{"formula": "strontium aluminum oxide (Sr2Al2O5)", "sg": "Ima2, No. 46", "xc": "r²SCAN, of the electrons alone, at long wavelengths", "refractive index": 1.814, "birefringence": 0.021}
{"formula": "corundum-type Mg4Ta2O9", "sg": "P-3c1, No. 165", "xc": "HSE06, of the electrons alone, at long wavelengths", "refractive index": 1.862, "birefringence": 0.020}
{"formula": "RbY(SeO4)2", "sg": "I-4", "xc": "r²SCAN, of the electrons alone, at long wavelengths", "refractive index": 1.796, "birefringence": 0.027}
{"formula": "CdIn2GeN4", "sg": "Pmn2_1, No. 31", "xc": "r²SCAN, of the electrons alone, at long wavelengths", "refractive index": 2.683, "birefringence": 0.022}
{"formula": "ordered Ba0.5Sr0.5O", "sg": "R-3m, No. 166", "xc": "r²SCAN, of the electrons alone, at long wavelengths", "refractive index": 1.934, "birefringence": 0.002}
{"formula": "spessartine garnet Mn3Al2Si3O12", "xc": "HSE06, on the structure from r²SCAN+U, of the electrons alone, at long wavelengths", "refractive index": 1.796, "birefringence": 0.000, "lab value": "refractive index = 1.805 (spessartine, single crystal, at 671 nm, natural mineral)"}
{"formula": "lanthanum silver gallium oxide (La7Ag8GaO16)", "sg": "Cm, No. 8", "xc": "B3LYP, of the electrons alone, at long wavelengths", "refractive index": 2.017, "birefringence": 0.040}
{"formula": "scheelite-type barium molybdate", "sg": "I4_1/a, No. 88", "xc": "r²SCAN, of the electrons alone, at long wavelengths", "refractive index": 1.837, "birefringence": 0.007}